DFT results

Formula & System & Theory & Remark & Result \\
\hline
Ti4 cluster on Ir(111) & lowest-energy isomer identified, without surface reaction & r2SCAN+rVV10 & this method missed its lab check & E$_b$ = [n E$_{adatom}$/slab − E$_{cluster}$/slab − (n − 1) E$_{slab}$]/n -0.41 eV; adatom detachment energy (one atom, final state an isolated adatom) -0.70 eV; per-atom energy with the bulk metal as zero -1.14 eV; E$_b$/n relative to isolated gas-phase atoms (positive = bound) 6.02 eV; fragmentation energy, N → 2 + 2 atoms, both fragments adsorbed -0.72 eV \\
Fe_2 cluster on the clean Ti-terminated TiN(111) surface & lowest-energy isomer identified, without surface reaction & RPBE & the same calculation in r2SCAN+rVV10 missed its lab check; the slab's magnetism may be an artefact & E$_b$ = [n E$_{adatom}$/slab − E$_{cluster}$/slab − (n − 1) E$_{slab}$]/n 0.13 eV; adatom detachment energy (one atom, final state an isolated adatom) 0.26 eV; per-atom energy with the bulk metal as zero 0.52 eV; E$_b$/n relative to isolated gas-phase atoms (positive = bound) 3.75 eV \\
Ru_3/ML-MoS$_2$ (ML = monolayer) & lowest-energy isomer identified, without surface reaction & r2SCAN+rVV10 & this method missed its lab check & E$_b$ = [n E$_{adatom}$/slab − E$_{cluster}$/slab − (n − 1) E$_{slab}$]/n 0.83 eV; per-atom energy with the bulk metal as zero 3.00 eV; E$_b$/n relative to isolated gas-phase atoms (positive = bound) 3.67 eV \\
adsorbed cobalt cluster of 2 atoms on clean GaN(10$\bar{1}$0) & lowest-energy isomer identified, without surface reaction & rev-vdW-DF2 & the same calculation in r2SCAN+rVV10 missed its lab check & E$_b$ = [n E$_{adatom}$/slab − E$_{cluster}$/slab − (n − 1) E$_{slab}$]/n 0.94 eV; adatom detachment energy (one atom, final state an isolated adatom) 1.88 eV; per-atom energy with the bulk metal as zero 1.68 eV; E$_b$/n relative to isolated gas-phase atoms (positive = bound) 3.49 eV \\
Mo_4/SiO$_2$(101) (α-cristobalite, 2.4 OSiMe3 nm⁻², 2.4 OH nm⁻²) & lowest-energy isomer identified, without surface reaction & PBEsol & the same calculation in r2SCAN+rVV10 missed its lab check; an atom lies within the surface; may include a change of the surface itself; rests on an intact structure that is metastable against reacting with the surface & E$_b$ = [n E$_{adatom}$/slab − E$_{cluster}$/slab − (n − 1) E$_{slab}$]/n 3.26 eV \\
Ta_3/ML-WS$_2$ (ML = monolayer) & lowest-energy isomer identified, without surface reaction & PBEsol & the same calculation in r2SCAN+rVV10 missed its lab check; rests on an intact structure that is metastable against reacting with the surface & E$_b$ = [n E$_{adatom}$/slab − E$_{cluster}$/slab − (n − 1) E$_{slab}$]/n 2.67 eV; per-atom energy with the bulk metal as zero 3.48 eV; E$_b$/n relative to isolated gas-phase atoms (positive = bound) 5.45 eV \\
adsorbed rhodium cluster of 2 atoms on clean NiAl(110) & lowest-energy isomer identified, without surface reaction & RPBE & the same calculation in r2SCAN+rVV10 missed its lab check & E$_b$ = [n E$_{adatom}$/slab − E$_{cluster}$/slab − (n − 1) E$_{slab}$]/n 0.13 eV; adatom detachment energy (one atom, final state an isolated adatom) 0.27 eV; per-atom energy with the bulk metal as zero 0.75 eV; E$_b$/n relative to isolated gas-phase atoms (positive = bound) 4.24 eV \\
a 5-atom Ti cluster on bare tetragonal W2N(001), of the β-Mo2N type & lowest form found, unreacted with the surface & PBEsol & the same calculation in r2SCAN+rVV10 missed its lab check; a larger cell may hold a lower, longer shape; rests on an intact structure that is metastable against reacting with the surface; the surface is metastable, as it has a lower form & E$_b$ = [n E$_{adatom}$/slab − E$_{cluster}$/slab − (n − 1) E$_{slab}$]/n 0.48 eV; adatom detachment energy (one atom, final state an isolated adatom) 0.38 eV; per-atom energy with the bulk metal as zero -0.14 eV; E$_b$/n relative to isolated gas-phase atoms (positive = bound) 5.96 eV; fragmentation energy, N → 3 + 2 atoms, both fragments adsorbed 1.21 eV \\